Computed values

DFT (LDA) run on LaYAg2 (Fm-3m) finished: DOS within ~0.2 eV of EF = 0.927 states/eV per atom, average Fermi velocity = 3.221 10⁵ m/s